compound  symmetry  case  theory  remark  result
HF-aided aqueous reaction of water with the SiO2 model cluster Si(OSiH3)F2-OSiH3 that breaks the Si–O bond  -  3 further explicit waters, etchant at 1 mol/L, associative path  PBE0-D3(BJ)/SMD//B3LYP-D4  this method missed its lab check; in ωB97M-V/SMD it lies below a neighboring minimum, so is no barrier from that side  ΔG(TS3, H transfer) vs. separated reactants at 25 °C 59.0 kJ mol⁻¹
wurtzite GaN with Gd on 33.3% of the cation sites  -  (0001) film at -2% biaxial strain, one quasi-random Ga32Gd16N48 cell  DFT-LDA  not checked against measurements  static dielectric tensor component ε11 = ε22 at constant strain (3 ∥ c) 12.29; static dielectric constant parallel to c at constant strain, ε∥^S 14.12
gas-phase dissociative ionization e⁻ + Zn(NMe2) → Zn + NMe2⁺ + 2 e⁻  -  -  r²SCAN-D4//ωB97X-D3(BJ)  not checked against measurements; a ground state's spin is unsure; the ion is taken intact, though it has a lower isomer  thermochemical threshold Eth(0 K) 9.04 eV
a-InGaZnO (In:Ga:Zn = 3:1:2)  -  O atom (bonded to 1 In and 3 Zn; 3.23 Å from the defect) at an O vacancy holding one H (charge -1; as H on metal; the missing O was bonded to 2 In and 2 Zn; nearest metals In at 1.3 Å, In at 1.7 Å, In at 2.8 Å, Zn at 3.8 Å and Ga at 3.8 Å)  r2SCAN meta-GGA  such values missed their lab check; a learned potential made the glass; metals trap two of the electrons, and in HSE06 such forms are almost never as stable as charge +1  electric quadrupole coupling constant C_Q of the O-17 nucleus -2.54 MHz; electric field gradient asymmetry parameter 0.89
Ag substitution for Al at the (101)[010] symmetric tilt GB in CuAl2 (θ phase)  -  substituting on the most compressed Al site, one solute atom per 0.92 nm²  r2SCAN meta-GGA  not checked against measurements; a lower structure of the clean boundary exists  impurity segregation energy with respect to a substitutional lattice site in bulk CuAl2 (negative if bound) -0.07 eV
Ni2Si  Pnma, #62  (111) facet, outer planes as cut: Ni/Si/Si/Ni2 at depths of 0.0/0.6/0.8/1.0 Å, axes: 5.0 × 3.7 × 7.0 Å  RPBE//rev-vdW-DF2  not checked against measurements  surface energy per unit area (at mid-range chemical potentials) 1.71 J/m²
Pca2₁ Hf0.5Zr0.5O2 with 6.25% Y on cation sites, compensated by vacancies on 1.56% of O sites  -  stress-free, one quasi-random Hf15Zr15Y2O63 cell, single domain, axis 1 the long one and 3 along the polarization as counted from fluorite  DFT-LDA  not checked against measurements  elastic stiffness constant C11 395 GPa; elastic stiffness constant C22 390 GPa; elastic stiffness constant C33 379 GPa; elastic stiffness constant C23 134 GPa; elastic stiffness constant C13 133 GPa; elastic stiffness constant C12 166 GPa
amorphous Si3N4 at surface coverages of 4.3 nm⁻² for NH2 and 4.3 nm⁻² for NH  -  band of the Si-N stretch of NH2 bonded to Si (mixed with the motion of the slab's own bonds; wag of NH2 bonded to Si; 6 modes per cell), 1.2 nm² cell  rev-vdW-DF2  one small patch, and a learned potential made the glass  bond length averaged over the stretching bonds 1.743 Å
AlSb  -  Mn replacing Al  r²SCAN+rVV10  -  number of unpaired spins in charge state 0 4; number of unpaired spins in charge state -1 5; m_loc(Mn), q = 0, PAW-sphere projection 4.15 Bohr magnetons; m_loc(Mn), q = -1, PAW-sphere projection 4.26 Bohr magnetons
CH3C(C)CHC(CH)CH3(ads) → CH3C(C)CHC(C)CH3(ads) + H(ads) on the Ru(0001) surface  -  -  RPBE//rev-vdW-DF2  not checked against measurements  surface reaction energy ΔE, each adsorbate in its own cell -0.40 eV
H2O + Ge(OH)3(OGeH3) → GeH3(OH) + Ge(OH)4 (in water)  -  undissociated molecules at 1 mol/L in pure water, no explicit solvent  ωB97M-V/SMD//B3LYP-D4  checked against only a few measurements  change in Gibbs energy on reaction at 25 °C -1.4 kJ mol⁻¹; Eel(products) − Eel(reactants) 11.5 kJ mol⁻¹
water-induced Si–O bond scission in aqueous Si(OH)F2-OSiH3 (a molecular model of SiO2)  -  3 further explicit waters, in pure water, associative path  PBE0-D3(BJ)/SMD//B3LYP-D4  this method missed its lab check; in ωB97M-V/SMD it lies below a neighboring minimum, so is no barrier from that side  relative Gibbs energy of TS2 (hydrogen transfer, 25 °C, separated reactants as zero) 25.5 kJ mol⁻¹
OH-terminated a-MoO3 (4.1 OH/nm²) as a model for molybdenum native oxide  -  reaction O-[C3H9Si]* + MoO2Cl2 → O-MoOCl2(O[C3H9Si])* at a full inhibitor layer of (dimethylamino)trimethylsilane (bound by SiMe3(NMe2) + H* → SiC3H9* + C2H7N; 2.7 per nm²), 1.46 nm² cell, gas at 10 Pa  transition-state theory on r²SCAN+rVV10  not checked against measurements; from a constrained structure, not a true saddle; one patch of a glass that a learned potential made; the product can fall back, so it assumes a further step that takes 1 s; with estimated vibrations  log10 of the net turnover frequency in s⁻¹ at 250 °C, neglecting competing reactions -10.5; log10 of the net turnover frequency in s⁻¹ at 400 °C, neglecting competing reactions -11.4; log10 of the net turnover frequency in s⁻¹ at 550 °C, neglecting competing reactions -11.9
α-cristobalite SiO2(101) surface with 4.9 Cl atoms per nm²  -  O atom (bonded to Si and Cl of the surface) of reacted atomic O (turned into ClO (with Cl from the slab, on Si)), coverage 0.61 per nm²  HSE06 ΔSCF on r²SCAN+rVV10 geometries  not checked against measurements; other products may be lower; less sure, as electrons probably drifted into a level that the hole pulls down  XPS chemical shift of O 1s vs. O bonded to 2 H in H2O(g) -0.55 eV
amorphous InGaZnO4 generated with a cooling rate of 270 K/ps  -  O atom (bonded to 2 In and 1 Zn; 3.49 Å from the defect) at an O vacancy holding one H (charge -1; as H on metal; the missing O was bonded to 1 In and 3 Zn; nearest metals In at 1.6 Å, In at 1.8 Å, Zn at 2.0 Å, Zn at 3.6 Å and In at 3.9 Å)  r2SCAN meta-GGA  not checked against measurements; a learned potential made the glass; metals trap two of the electrons, and in HSE06 such forms are almost never as stable as charge +1; includes a lasting rearrangement of the glass; without the cell's charged background, about 0.2 eV higher per unit of positive charge; with the core hole its sign may differ  initial-state O 1s binding energy relative to the average for oxygen in the defect-free film 0.07 eV; initial-state oxygen 1s core-electron binding energy minus that of the same atom without the defect -0.06 eV
the gas-phase dissociative ionization e⁻ + InH2(NHMe) → InH2⁺ + NHMe + 2 e⁻  -  -  B2GP-PLYP-D3(BJ)//ωB97X-D3(BJ)  not checked against measurements  thermochemical threshold Eth(0 K) 9.64 eV
free-standing (111) slab of polar orthorhombic (Pca21) Hf0.5Zr0.5O2 with 5 cation layers  -  polar axis c, Hf and Zr in alternate planes, at +3% biaxial strain, bare  r²SCAN+rVV10  not checked against measurements; includes the effect of the field from its faces' net charge  surface excess stress per side of the slab, parallel to the 7.36 Å cell axis (negative if compressive) 1.97 N/m; half the slab's total excess 2D stress perpendicular to the 7.36 Å lattice vector (tensile positive) -0.33 N/m; unsigned excess shear stress τ per film face along the cell's 7.36 Å side 0.35 N/m
RuAl  Pm-3m, #221  freestanding 1.81-nm-thick (111)-oriented thin film, 21 atomic layers, both faces Al-terminated, 300 K, current along [10-1]  PBEsol on rescaled r²SCAN geometries  not checked against measurements  Sharvin conductance per unit width 18.9 G₀/nm; Sharvin conductance per unit area 0.813 ×10¹⁵ S/m²; conductance per unit cross section relative to bulk in the ballistic limit 0.593; ratio of electrical conductivity to that of the bulk for a common constant relaxation time 0.329
a-InGaZnO (In:Ga:Zn = 2:2:1)  -  O atom (bonded to 2 In and 1 Zn; 2.96 Å from the defect) at interstitial H (charge -1; as H on metal; nearest metals Zn at 1.6 Å, In at 2.1 Å, Ga at 2.7 Å, In at 2.8 Å and In at 3.3 Å)  LAK on r²SCAN geometries  such values missed their lab check; a learned potential made the glass; usually not the lowest form at this charge; includes a lasting rearrangement of the glass  electric quadrupole coupling constant C_Q of the O-17 nucleus 4.52 MHz
aqueous [Zr(CO3)(OH)2(H2O)3]  -  pentagonal bipyramidal, singlet, ligand bound by 2 O; ligand, in any protonation state: carbonate  B3LYP-D4/C-PCM with no outer waters  -  O–H bond length of the H with the most positive partial charge 0.971 Å; zero-point energy 299.3 kJ mol⁻¹; zirconium coordination number (CN) 7
the gas-phase dissociation YCl3(C2H4) → YCl2(C2H4) + Cl  -  -  ωB97M-V//ωB97X-D3(BJ)  not checked against measurements  bond dissociation energy D_0 4.85 eV
a-InGaZnO (In:Ga:Zn = 1:1:4)  -  Zn atom (with a share of the trapped electrons; neighbours O at 1.91, 2.01 and 2.04 Å; nearest metal Ga at 2.50 Å; 3.28 Å from the defect) at interstitial H (charge -1; as a hydroxyl; nearest metals Zn at 2.5 Å, Zn at 2.5 Å, Zn at 2.5 Å, Zn at 2.6 Å and Zn at 3.1 Å)  LAK on r²SCAN geometries  such values missed their lab check; a learned potential made the glass; metals trap two of the electrons, and in HSE06 such forms are almost never as stable as charge +1; the sign means little, as η is near 1  ⁶⁷Zn quadrupolar coupling constant C_Q -11.5 MHz; electric field gradient asymmetry parameter 0.98
TiAlN2  I41/amd, #141  H bound to the N vacancy  r2SCAN meta-GGA  not checked against measurements  log10 of the vacancy concentration per host atom required to trap 50% of the H at 100 °C -35.8; log10 of the vacancy concentration per host atom required to trap 50% of the H at 400 °C -19.9; log10 of the vacancy concentration per host atom required to trap 50% of the H at 800 °C -12.6
gas-phase dissociative ionization e⁻ + AsCl2(NHtBu) → AsCl2 + NHtBu⁺ (rearranged) + 2 e⁻  -  -  r²SCAN-D4//ωB97X-D3(BJ)  not checked against measurements  thermochemical threshold Eth(0 K) 7.65 eV